First-principles data

At the rev-vdW-DF2 level, Bi<sub>2</sub>Ge<sub>3</sub>Te<sub>6</sub> (R-3m, #166) ([1-100]–[0001] shear strain: +3.6%) shows a mean electron mass of 0.11 electron masses. At the rev-vdW-DF2 level, GeI<sub>2</sub>La<sub>2</sub> (R-3m, #166) shows a mean electron mass of 0.36 electron masses. At the GLLB-SC level, Zn6S2Te3Se (P1) (at 4 GPa) shows a mean electron mass of 0.14 electron masses. According to DFT-PBEsol, Ge<sub>5</sub>SeSnTe<sub>5</sub> (Cm, #8) (remark: doubtful) has a mean electron mass of 0.20 electron masses. At the DFT-PBEsol level, NiO<sub>4</sub>Sr<sub>3</sub> (R-3c, #167) shows a mean electron mass of 2.82 electron masses. According to DFT-PBEsol, ordered Zn<sub>0.8</sub>Hg<sub>0.2</sub>Se<sub>0.2</sub>Te<sub>0.8</sub> (P1, #1) has a mean electron mass of 0.06 electron masses. At the SCAN level, Ba2Bi2O5 (Ima2) shows a mean electron mass of 0.75 electron masses. According to DFT-r2SCAN, AlLaO<sub>5</sub>Ti (C2/c, #15) (-3% (001) biaxial strain) (remark: doubtful) has a mean electron mass of 3.74 electron masses. According to DFT-r2SCAN, InAl4AsPSb3 (P1) (P1 order with 80% unlike pairs) has a mean electron mass of 0.31 electron masses. At the MS2 level, AlAsSe (P2<sub>1</sub>/m, #11) shows a mean electron mass of 0.28 electron masses. At the mBEEF level, MnH12TeO9 (R3) (at 3 GPa) shows a mean electron mass of 1.83 electron masses. According to DFT (LDA), ordered Bi<sub>2</sub>S<sub>1.5</sub>Te<sub>1.5</sub> (Cm, #8) (-1.5% (0001) biaxial strain) has a mean electron mass of 0.20 electron masses. At the rev-vdW-DF2 level, Ga<sub>2</sub>Mg<sub>2</sub>S<sub>2</sub>Se<sub>3</sub> (P-3m1, #164) shows a mean electron mass of 0.13 electron masses. According to DFT-PBEsol, CdKLiSe<sub>2</sub> (C2/m, #12) has a mean electron mass of 0.20 electron masses. At the DFT-HSE06 level, ordered SrSi<sub>0.5</sub>Ge<sub>0.5</sub>H<sub>6</sub> (R-3m, #166) (+2.4% (0001) biaxial strain, out-of-plane dimension fixed) shows a mean electron mass of 0.32 electron masses. At the rev-vdW-DF2 level, Sn2N2BrI (Pmm2) shows a mean electron mass of 0.15 electron masses. According to DFT-r2SCAN, PbGe4O9 (C2) (+2.4% uniaxial strain along [100]) (remark: doubtful) has a mean electron mass of 2.13 electron masses. According to GLLB-SC, AlBN<sub>2</sub> (P-4m2, #115) has a mean electron mass of 0.45 electron masses. According to DFT-r2SCAN, GeHfMg<sub>4</sub>O<sub>8</sub> (C2/m, #12) has a mean electron mass of 0.39 electron masses. According to mBJ, rocksaline MgN<sub>2</sub>W (+2% (0001) biaxial strain) has a mean electron mass of 0.46 electron masses. According to DFT-PBEsol, Cd7STe6 (R3m) has a mean electron mass of 0.06 electron masses. At the WC level, ordered Mg<sub>0.375</sub>Cd<sub>0.25</sub>Zn<sub>0.375</sub>O (Cm, #8) (under an applied pressure of 12 GPa) shows a mean electron mass of 0.22 electron masses. At the TPSS level, NiAs-type MgTe (P6<sub>3</sub>/mmc, #194) (+4.5% (0001) biaxial strain, out-of-plane dimension fixed) shows a mean electron mass of 0.29 electron masses. According to r²SCAN+D3(BJ), ordered RbSr<sub>0.5</sub>Ca<sub>0.5</sub>As<sub>0.5</sub>P<sub>0.5</sub> (Pm, #6) has a mean electron mass of 0.27 electron masses. According to DFT (LDA), Li<sub>2</sub>MgSe<sub>4</sub>Si (I-42m, #121) has a mean electron mass of 0.21 electron masses. At the DFT-r2SCAN level, ordered Mg<sub>0.5</sub>Cd<sub>0.5</sub>S<sub>0.75</sub>Se<sub>0.25</sub> (R3m, #160) (at the lattice parameters of Mg<sub>2</sub>Zn<sub>2</sub>S<sub>3</sub>Se) shows a mean electron mass of 0.23 electron masses. At the DFT-PBEsol level, OSr (Pm-3m, #221) (under an applied pressure of 10 GPa) shows a mean electron mass of 0.46 electron masses. As measured, OSr (Fm-3m) at ambient pressure has an electron mass of 0.77 m_e (polaron, Hall mobility). At the DFT-PBEsol level, LaN<sub>2</sub>OTa (P2<sub>1</sub>/c, #14) shows a mean electron mass of 0.77 electron masses. According to DFT-HSE06, chalcopyrite CuGaS2 (I-42d) (+1.5% uniaxial strain along [100]) has a mean electron mass of 0.19 electron masses. In the lab, unstrained CuGaS2 (I-42d) shows an electron mass of 0.13 m_e (phase-shift-difference). At the DFT (LDA) level, CuHgNaS<sub>4</sub>Si (I-4, #82) shows a mean electron mass of 0.18 electron masses. At the DFT-HSE06 level, HgK<sub>2</sub>SiTe<sub>4</sub> (I-42m, #121) ([001] axis strained uniaxially by +1.5%) shows a mean electron mass of 0.36 electron masses. At the DFT (LDA) level, Fe<sub>3</sub>HfP<sub>2</sub>Ti (R3m, #160) (remark: doubtful) shows a mean electron mass of 2.16 electron masses.